Simulation summary

r2SCAN+rVV10 run on β-Si3N4(0001) (NH2: 6.0 nm⁻², NH: 6.0 nm⁻²), gain peak (mostly the Si-H stretch of SiH3 bonded to N; the higher in wavenumber of 2 such) in the infrared difference spectrum (after less before, reacting groups only, field normal to the surface, 20 cm-1 line width) of the step N-H* + SiH3(NiPr2) → N-SiH3* + HNiPr2, cell area 1.5 nm² (remark: not checked against measurements; the product may have lower forms) finished: IR intensity gained per cell (single-line equivalent at equal height) = 53 km/mol
r2SCAN with semicore states run on amorphous InGaZnO4 quenched at 3 K/ps, Ga atom (bonded to 4 O at 1.83 to 1.89 Å), defect-free, melt-quenched sample 5 (remark: such values missed their lab check; a learned potential made the glass) finished: gallium-71 quadrupolar coupling C_Q = -16.7 MHz
r2SCAN+rVV10 run on Pca2_1 ZrO2:(Al,Y) with 6.25% Al and 6.25% Y on the cation sublattice and 3.12% charge-compensating V_O on the O sublattice, unstressed, one Zr28Al2Y2O62 special quasi-random structure, single-domain, long axis labelled 1, positive 3 along the polarization relative to the fluorite parent phase (remark: not checked against measurements; a more distorted form of the stress-free polar phase is lower) finished: piezoelectric coefficient e33 = -1.96 C/m², piezoelectric coefficient e31 = -1.61 C/m², piezoelectric coefficient e32 = -1.63 C/m², piezoelectric coefficient e15 = -0.20 C/m², piezoelectric coefficient e24 = 0.78 C/m²
HISS run on oxygen vacancy (V_O) close to the interface between amorphous SiO2 and amorphous InGaZnO4 (model 2), 3.4 Å deep in a-InGaZnO4, measured from interface 2 (remark: one site in one model; a metastable level in HSE06; the glass itself may hold the carrier; includes a wider rearrangement of the stack; a lower structure may be missing; the same calculation in HSE06 missed its lab check) finished: +2/+1 CTL referenced to the VBM of amorphous InGaZnO4 = 3.03 eV
DFT (r2SCAN) run on Pca21-phase ZrO2 with germanium on 6.25% of its cation sites and charge-uncompensated vacancies on 1.56% of its O sites, fully relaxed, single Zr30Ge2O63 SQS (remark: not checked against measurements) finished: calculated band gap Eg (counting any defect levels) = 3.0 eV
r2SCAN+rVV10 run on wurtzite AlN with Zn on 12.5% of the cation sites and Sn on 12.5% of the cation sites, stress-free, one quasi-random Al36Zn6Sn6N48 cell (remark: this method missed its lab check) finished: electromechanical coupling factor kt² = 6.2 %
RPBE//r2SCAN+rVV10 run on surface-fluorinated monoclinic HfO2(-111) (F coverage: 18.3 atoms/nm²), reaction Hf(NMe2)2* + F* + HNMe2(g) → Hf(NMe2)3* + HF(g) at a top Hf atom (originally bonded to already come out onto the surface, 6.3 Å from its site, and has 6 F), after surface restructuring, in a cell of 1.31 nm² (remark: not checked against measurements; the surface has many rebuilt forms, and lower ones may exist; the surface is metastable, as it has a lower form) finished: reaction energy of ligand uptake = 1.21 eV
r2SCAN + T-matrix and Boltzmann transport run on BN (space group F-43m), Sn_B, net charge +1 per defect, number density 1 x 10^20/cm^3, scattering by free charge carriers excluded (remark: this method missed its lab check on dopants that give free carriers) finished: lattice thermal conductivity κL at room temperature in the mass-only approximation for defect scattering = 329 W/m·K
r2SCAN+rVV10//rev-vdW-DF2 run on AlH(N(CH3)2)2 adsorbed on Al-terminated θ-CuAl2(001) (remark: the same calculation in rev-vdW-DF2 missed its lab check on binding energies) finished: ΔG of adsorption at 200 °C and a pressure of 10 Pa, harmonic adsorbate model = -1.37 eV, ΔG of adsorption at 300 °C and a pressure of 10 Pa, harmonic adsorbate model = -1.05 eV, ΔG of adsorption at 400 °C and a pressure of 10 Pa, harmonic adsorbate model = -0.74 eV
optB88-vdW//rev-vdW-DF2 run on reaction MoCp(CO)2(NO)(g) + 17/18 O3(g) → Mo(s) + 5/6 CpH(g) + 2 CO2(g) + 5/6 CO(g) + NO(g) (remark: this method missed its lab check, putting depositions too far uphill) finished: reaction energy (electronic) = -4.45 eV, ΔG at 200 °C with each gas at 1 bar = -6.32 eV, ΔG at 300 °C with each gas at 1 bar = -6.69 eV, ΔG at 400 °C with each gas at 1 bar = -7.06 eV
r2SCAN + T-matrix and Boltzmann transport run on 4H-SiC, Ga_C, polytype 4H, C h-site, defect charge +2, spin 2S = 3, no carrier-phonon scattering, orientational average (remark: this method missed its lab check on dopants that give free carriers; the defect's scattering is probably a little low; leaves out scattering by the defect's spin or reorientation; rough, as it's largely extrapolated to long waves) finished: phononic thermal conductivity at room temperature with 1 × 10²¹ defects per cubic centimetre = 61.3 W/m·K
a collision-limit estimate on CCSD(T)//PBE0-D3(BJ) with Lindemann falloff run on gas-phase reaction CO2 → CO + O (remark: not checked against measurements; the products need a change of spin) finished: log₁₀ kub (s⁻¹), upper bound at T = 300 °C and p(N2) = 100 Pa = -36.4